DFT results

1. gaseous La(NHMe)3, name: tris(methylamido)lanthanum: ωB97X-D3(BJ) lanthanum–nitrogen distance (centre to ligand) 2.303 angstrom, ∠N–La–N 120 °